Crystal & Symmetry & System & Functional & Result & measured \\
\hline
Sr2TiSnO6 & #87 & +2.4% biaxial strain in the (001) plane, other dimensions held & PBE & calculated smallest direct gap 2.592 eV & - \\
CsKI2 & #166 & at 2 GPa & PBE0@PBE & calculated band gap 5.9 eV & - \\
cubic SrTiO3 & Pm-3m & - & HSE06 & calculated band gap 3.3 eV & band gap = 3.2 eV (bulk) \\
FeCoPd & P3m1 & +1% uniaxial strain along [0001] & MACE-MPA-0 (machine-learned potential) & volume 13 Å³ per atom & - \\
TaSbO5 & #1 & P1 order with 67% unlike pairs & SevenNet-l3i5 (machine-learned potential) & volume 14 Å³ per atom & - \\
TiSiO4 & #65 & - & HSE03 & calculated band gap 2.4 eV & - \\
CuPt-ordered In2PAs & - & -0.5% uniaxial strain along [0001] & PBE & lowest optical phonon at the zone centre (negative if imaginary) 47.12 cm⁻¹ & - \\
WMoO6 & - & freestanding sheet, -1.2% uniaxial strain along a shortest lattice vector & PBE & transverse strain in the plane 0.327 % & - \\